## Ba3MgO6Rh in R-3c
r2SCAN shifted to the HSE06 gap results
photon energy at which the direct absorption coefficient reaches 10 μm⁻¹: 1.83 eV
maximum theoretical PV efficiency for a 0.5-micrometer-thick absorber (direct absorption only): 19.2 %